Computed values

formula	system	method	remark	E$_{onset}$ (O K-edge, σ = 0.25 Mb) [eV]	centre of gravity of the oxygen K-edge X-ray absorption spectrum over 528–548 eV [eV]	X-ray absorption peak energy E$_{p}$ (O K edge, 1st of 3 peaks) [eV]	energy position of oxygen K-edge XANES peak 2 of 3 [eV]	energy position of peak 3 of 3 in the O K-edge absorption spectrum [eV]
amorphous InGaZnO4 of low density (5.24 g/cm³)	O atom (neighbours Ga at 1.83 Å (which has 4 O), Zn at 2.03 Å (4 O), In at 2.10 Å (5 O)), defect-free, quenched sample 1, 1 eV broadening, energy scale calibrated to ZnO's measured peak	r2SCAN with a full core hole	such values missed their lab check; a learned potential made the glass	531.73	538.43	533.7	536.5	543.4